formula  symmetry  system  functional  remark  electron affinity [eV]
Bi5Sb7  -  slab model of the (010) surface, film thickness ca. 13 Å, Miller–Bravais indices {11-20} in the underlying hexagonal lattice  HSE06 hybrid DFT  -  4.17
Br2CY2  R-3m  free-standing 2D crystal, 2-layer slab  rVV10  -  4.88
Cd2S2TeZn(11-20) surface  P3m1  10.4 Å thick film  DFT-LDA  -  4.19
TlPS3  Immm  (110) surface, 20.5 Å film  HISS  -  3.31
LiMnIrO6  P312  (11-20) surface, 5.0 Å film  DFT (PBEsol)  doubtful  6.07
CoF6Sn(10-10) surface  R-3  7.6 Å thick film  r2SCAN meta-GGA  -  5.92
F6SnSr(001) surface  Fm-3m  4.4 Å thick film  r2SCAN meta-GGA  -  2.64
Na3NbSe4(001) surface  I-43m  14.7 Å thick film  TASK  -  3.96
Au2F8Sn  P-1  free-standing 2D crystal, layer number N = 1  rVV10  -  7.51
KLaNaNbO5(100) surface  P4/nmm  11.5 Å thick film  HSE06 hybrid DFT  -  0.95
AsLi2S4Tl(100) surface  I-42m  16.5 Å thick film  TM  -  4.25
CScSeY(11-20) surface  R3m  8.9 Å thick film  DFT-LDA  -  3.61
BrCsHgI2(001) surface  P21/m  8.2 Å thick film  r2SCAN meta-GGA  -  3.34
Ba3F3N(010) surface  P21/m  4.0 Å thick film  DFT (PBEsol)  -  1.23
Cr2TeO6  P42/mnm  (001) surface, 4.6 Å film  r²SCAN+rVV10  -  3.85
Ca4MgTe5(11-20) surface  R-3m  4.4 Å thick film  r2SCAN meta-GGA  -  2.35